DFT results

compound, symmetry, system, method, energy relative to the unstrained cell [meV/atom], "mean in-plane stress, positive in tension [GPa]"
SnSi2, I-4m2, +1.6% biaxial strain in the (110) plane, DFT (r2SCAN), 4.988, 1.996